Computed values

With RPBE//rev-vdW-DF2, we obtain for the reaction CH3N(CH3)CH2CHN(CH3)CH3* → CH3N(CH3)CHCHN(CH3)CH3* + H* on Co(0001) (remark: not checked against measurements) a reaction energy (each species adsorbed separately) of -0.09 eV.